DFT results

bare, unpassivated (001) surface of the monoclinic polymorph of HfO₂, surface Hf atom (bonded to 4 O, and to O of the adsorbate; 0.9 Å below the adsorbate-free surface's top heavy atom) beside reacted Si(OEt)4 (split into C6H15O3Si (on Hf and O) and C2H5O (on Hf)), adsorbate coverage of 0.95 per nm²
functional: r2SCAN on r2SCAN+rVV10 geometries
remark: the surface is metastable, as it has a lower form; other products may be lower
Bader charge of Hf (ground state): 2.53 e
Bader charge of Hf (with the core hole, counting its charge): 2.68 e